Simulation summary

DD-r2SCAN predicts that a substitutional In impurity paired with a substitutional Al impurity in Ge (germanium) (N↑ − N↓ equivalent to 0 μB at q = 0 and 1 μB at q = -1) (remark: the pair isn't bound at some charges; such values missed their lab check) has a vertical luminescence energy for conduction-band electron capture, initial defect charge 0 of 0.54 eV, a vertical photoionization energy for electron emission from charge state -1 of 0.65 eV, a classical (Franck-Condon) emission energy for radiative hole capture at charge -1 of 0.05 eV and a vertical optical transition energy for hole ionization at q = 0 of 0.16 eV.